Calculated properties

HSE06 ΔSCF on r2SCAN+rVV10 geometries predicts that a surface Hf atom (bonded to 6 O, and to Cl of the adsorbate; 1.4 Å below the adsorbate-free surface's top heavy atom; one of 4 alike) beside intact adsorbed HfCl4 on bare (1̄11) surface of monoclinic HfO₂ (adsorbate coverage of 0.76 per nm²) (remark: its lab check passed, but had no case like this; partly dissociated, with a bond stretched by over 18%; its calibration, in a metal, may not carry over; less sure for a transition metal in a compound) has a Hf 4f7/2 core-level binding energy (CLBE, from the surface's pre-adsorption vacuum level, aligned to one measured peak) of 21.59 eV.